First-principles data

r2SCAN predicts that Pd8Ge2Bi (C2/m) has a density of electronic states at εF of 0.39 per eV per atom.